DFT results

Ag2CdO4 in Fd-3m, No. 227 / DFT-r2SCAN / magnetic moment: 0.55 μB/atom
MgNi18Pt33Ag8 in P-3m1, No. 164 / DFT-r2SCAN / magnetic moment: 0.00 μB/atom
Hf4CN in R-3m, No. 166 / DFT-r2SCAN / magnetic moment: 0.00 μB/atom
HfTaAl2 in I4/mmm, No. 139 / DFT-r2SCAN / magnetic moment: 0.00 μB/atom